DFT results

vdW-DF-cx gives MgSn2ZnO4 (Imm2) (remark: doubtful) a hole mass (harmonic mean over directions) of 0.931 m_e. DFT-r2SCAN predicts that NaAg3HfTe4 (P-43m) has a hole mass (harmonic mean over directions) of 0.507 m_e, a shear modulus (Hill average) of 7.38 GPa, a Young's modulus (Hill average) of 20.42 GPa, an elastic constant C11 of 42.99 GPa and an elastic constant C12 of 22.16 GPa.